Calculations on a free-standing (111) film of 5 cation layers cut from polar orthorhombic (Pca21) HfO2 (polar axis c, with 6 H2O taken up on each face per 45 Å² cell) with r2SCAN+rVV10 (remark: not checked against measurements) yield a mean bond length of oxygen with 3 cation neighbours on the positively polarised face of 2.10 angstrom, an average Bader charge of O_3c on the P+ surface of -1.32 e, a mean bond length of oxygen with 4 cation neighbours on the positively polarised face of 2.18 angstrom, an average Bader charge of O_4c on the P+ surface of -1.34 e, a mean bond length ⟨d⟩ between OH and its 1 cation neighbour on the face with positive bound charge of 2.16 angstrom and a mean q_Bader of OH bound to 1 cation (P+ surface) of -0.69 e.